formula	symmetry	system	functional	cubic forces at classical thermal displacements percent of harmonic	four phonon percent of heat carrying phonons scattering	tunnelling percent of conductivity
Na4SnS4	P-421c	at 300 K	r2SCAN	24	13	26
LaAlSe2	Pm, monoclinic	T/K = 300	r2SCAN	18	7	1
Ga4As3P	P-43m	at 600 K	r2SCAN	22	16	2
Mg3ZnO4	R-3m	at 300 K	r2SCAN	14	10	4
Ba4ZrAs4	P4_2/nmc, tetragonal	T/K = 600	r2SCAN+rVV10	27	12	24
ditin trisulfide (Sn2S3)	P2_1/m, monoclinic	T/K = 600	r2SCAN+rVV10	26	17	19
CaZn2WN4	Pmn21	at 600 K	r2SCAN	22	12	9
half-Heusler TaCoSn	F-43m	at 300 K	r2SCAN	11	3	0.00
Sr2Ta2O7	C2/m	at 300 K	r2SCAN	15	15	8
ordered MoTe0.5Se1.5	P-6m2, hexagonal	T/K = 600	r2SCAN+rVV10	17	4	1
gupeiite (triiron silicide)	-	T/K = 300	r2SCAN	14	4	5
Ca2WO5	C2, monoclinic	T/K = 600	r2SCAN	21	15	16
CdVO3	Pnma	at 600 K	r2SCAN+U	23	19	21
BaMg3(P2O7)2	P2_1/c, monoclinic	T/K = 600	r2SCAN	19	11	36
Li2CdSiO4	Pnma, orthorhombic	T/K = 300	r2SCAN	17	9	6
SrGe2O5	Cmce, orthorhombic	T/K = 300	r2SCAN	14	18	16
LuTa3O9	Pnma, orthorhombic	T/K = 600	r2SCAN	17	11	39
ordered ZnSn0.5Si0.5As2	I-42m, tetragonal	T/K = 600	r2SCAN	24	18	2
InAlCrF6	C2	at 300 K	r2SCAN+U	18	24	36
Pr2Te4O11	C2/c, monoclinic	T/K = 300	r2SCAN	16	11	21
wurtz-stannite AgCd2GaS4	-	T/K = 300	r2SCAN	23	25	6
theta-Al2O3	C2/m	at 300 K	r2SCAN	12	3	1
Sr6YFe(BO3)6	R-3, rhombohedral	T/K = 600	r2SCAN+U	19	17	45
PbVO3	P4mm, tetragonal	T/K = 300	r2SCAN+U	17	9	2
scandium(III) fluoride (ScF3)	R-3c, rhombohedral	T/K = 300	r2SCAN	19	19	19
Y6WO12	R-3	at 600 K	r2SCAN	22	15	30
LuMnO3	Pnma	at 300 K	r2SCAN+U	15	10	10
Ba2AlRuO6	Fm-3m	at 300 K	r2SCAN	16	5	5
AgScZrS4	Imma	at 600 K	r2SCAN	29	16	25
La2ZrSe5	Pnma, orthorhombic	T/K = 600	r2SCAN+rVV10	22	17	34
Pb2YSbO6	C2/c, monoclinic	T/K = 300	r2SCAN	15	15	34
magnesium wolframate (MgWO4)	P2/c, monoclinic	T/K = 600	r2SCAN	20	11	15